SCAN run on α-sodium hydroxide finished: hole mass (harmonic mean over directions) = 1.464 m_e